| crystal | case | theory | remark | result |
|---|---|---|---|---|
| bare α-Al2O3(0001) | C atom (bonded to 3 H and C; C-C 1.49 Å) of intact adsorbed acetone, coverage 0.73 per nm² | r2SCAN+rVV10 | - | bond length d(C-H) 1.09 Å; vertical position with respect to the top non-H surface atom prior to adsorption 4.5 Å |
| clean (100) surface of silicon with p(2×2) ordering of buckled dimers | C atom (in C3H8N; bonded to 2 H, N and C) of the adsorbed product of the step Hf(NEtMe)4 → Hf(NEtMe)3* + NEtMe*, at a coverage of 0.85/nm² | r2SCAN+rVV10 | the product may have lower forms | bond length d(C-H) 1.10 Å; bond length d(C-N) 1.45 Å; bond distance R(C–C) 1.52 Å; vertical position with respect to the top non-H surface atom prior to adsorption 1.5 Å |
| bare NiAl(110) | C atom (bonded to 3 H and C; 3.7 Å above the adsorbate-free surface's top heavy atom) of intact adsorbed iPrOH, coverage 1.08 per nm² | r2SCAN+rVV10 | - | bond length d(C-H) 1.09 Å; bond distance R(C–C) 1.51 Å |
| dried amorphous SiO2, with strained, exposed Si and 1.4 free OH per nm² | C atom (in C4H10O3P; bonded to 3 H and C) of reacted BuPO3H2 (split into C4H10O3P (on Si) and H (on O)), coverage 0.69 per nm² | r2SCAN+rVV10 | one small patch, and a learned potential made the glass; the surface is metastable, as it has a lower form; other products may be lower | bond length d(C-H) 1.09 Å; bond distance R(C–C) 1.52 Å; vertical position with respect to the top non-H surface atom prior to adsorption 2.8 Å |
| buckled-dimer Si0.5Ge0.5(100)p(2×2) surface without adsorbates | C atom (in CH3; bonded to 3 H, and to Si of the surface) of reacted AlMe3 (split into C2H6Al (on Ge and Si) and CH3 (on Si)), at a coverage of 0.82/nm² | r2SCAN+rVV10 | one random arrangement of the alloy; other products may be lower | bond length d(C-H) 1.09 Å; r(C_ads–Si_surf) 1.88 Å; vertical position with respect to the top non-H surface atom prior to adsorption 1.3 Å |
| bare MgO(100) | C atom (bonded to 3 H and Si; one of 3 alike) of intact adsorbed SiMe3(NMe2), coverage 0.71 per nm² | r2SCAN+rVV10 | - | bond length d(C-H) 1.09 Å; bond length d(C-Si) 1.87 Å; vertical position with respect to the top non-H surface atom prior to adsorption 3.0 Å |
| clean RuAl(110) slab | C atom (bonded to H, C and N, and to Ru of the surface; one of 2 alike) of intact adsorbed pyrrole, at a coverage of 1.00/nm² | r2SCAN+rVV10 | - | bond length d(C-H) 1.08 Å; bond distance R(C–C) 1.43 Å; bond length d(C-N) 1.48 Å; r(C_ads–Ru_surf) 2.17 Å; vertical position with respect to the top non-H surface atom prior to adsorption 2.1 Å |
| bare β-Ga2O3(010) | C atom (in C2H3O2; bonded to 3 H and C) of reacted acetic acid (split into C2H3O2 (on Ga) and H (on O)), coverage 0.73 per nm² | r2SCAN+rVV10 | the surface is metastable, as it has a lower form; other products may be lower | bond length d(C-H) 1.09 Å; bond distance R(C–C) 1.49 Å; vertical position with respect to the top non-H surface atom prior to adsorption 3.6 Å |
| clean Mo(110) | C atom (bonded to H, C and S, and to Mo of the surface) of intact adsorbed thiophene, at a coverage of 0.89/nm² | r2SCAN+rVV10 | at best metastable, as a reacted form is lower | bond length d(C-H) 1.09 Å; bond distance R(C–C) 1.47 Å; bond length d(C-S) 1.81 Å; r(C_ads–Mo_surf) 2.18 Å; vertical position with respect to the top non-H surface atom prior to adsorption 2.3 Å |
| OH-terminated amorphous InGaZnO4 (6.9 OH nm⁻²) | C atom (in C3H8AlO2; bonded to H, O and 2 C) of the adsorbed product of the step O-AlMe(OiPr)* + H2O → O-Al(OH)(OiPr)* + CH4 (earlier: AlMe2(OiPr) monomer binds at O-H and loses Me as CH4), at a coverage of 0.86/nm² | r2SCAN+rVV10 | one small patch, and a learned potential made the glass; the surface is metastable, as it has a lower form; the product may have lower forms | bond length d(C-H) 1.09 Å; bond length d(C-O) 1.46 Å; d_min(C–C) 1.51 Å; largest bond length d(C–C) 1.52 Å; vertical position with respect to the top non-H surface atom prior to adsorption 1.5 Å |
| beta-Si3N4 (0001) (clean surface) | C atom (bonded to H, 2 C and Ru, and to Si of the surface) of intact adsorbed RuCp2, at a coverage of 0.67/nm² | r2SCAN+rVV10 | the surface is metastable, as it has a lower form; partly dissociated, with a bond stretched by over 18% | bond length d(C-H) 1.19 Å; d_min(C–C) 1.48 Å; largest bond length d(C–C) 1.55 Å; bond length d(C-Ru) 2.42 Å; r(C_ads–Si_surf) 1.97 Å; vertical position with respect to the top non-H surface atom prior to adsorption 1.1 Å |
| clean (-111)-oriented monoclinic ZrO2 surface | C atom (bonded to 3 H and C) of intact adsorbed acetic acid, at a coverage of 0.75/nm² | r2SCAN+rVV10 | at best metastable, as a reacted form is lower | bond length d(C-H) 1.09 Å; bond distance R(C–C) 1.51 Å; vertical position with respect to the top non-H surface atom prior to adsorption 2.0 Å |
| clean Ir(111) | C atom (in C14H17Ru; bonded to H, 2 C and Ru; one of 7 alike) of the adsorbed product of the step Ru(EtCp)2 → C14H17Ru* + H* (Ru(EtCp)2 dissociates at a C-H bond of an ethyl's CH3), at a coverage of 0.98/nm² | r2SCAN+rVV10 | the product may have lower forms | bond length d(C-H) 1.08 Å; d_min(C–C) 1.42 Å; largest bond length d(C–C) 1.43 Å; bond length d(C-Ru) 2.20 Å; vertical position with respect to the top non-H surface atom prior to adsorption 4.2 Å |
| gaseous chlorodimethylaluminium (AlMe2Cl) | C atom (bonded to 3 H and Al; one of 2 alike), isolated molecular species | r2SCAN+rVV10 | - | bond length d(C-H) 1.09 Å; bond length d(C-Al) 1.94 Å |
| clean Ru(0001) | C atom (bonded to H, 2 C and Hf, and to Ru of the surface) of intact adsorbed HfCp2Cl2, at a coverage of 0.99/nm² | r2SCAN+rVV10 | at best metastable, as a reacted form is lower | bond length d(C-H) 1.13 Å; bond distance R(C–C) 1.42 Å; bond length d(C-Hf) 2.58 Å; r(C_ads–Ru_surf) 2.47 Å; vertical position with respect to the top non-H surface atom prior to adsorption 2.5 Å |
| HfO2(-111) (monoclinic, hydroxylated, 2.3 terminal OH nm⁻² + 2.3 bridging OH nm⁻²) | C atom (bonded to 2 H and 2 C) of intact adsorbed (3-aminopropyl)triethoxysilane, at a coverage of 0.76/nm² | r2SCAN+rVV10 | partly dissociated, with a bond stretched by over 18%; a bond of the surface opens | bond length d(C-H) 1.09 Å; bond distance R(C–C) 1.53 Å; vertical position with respect to the top non-H surface atom prior to adsorption 1.6 Å |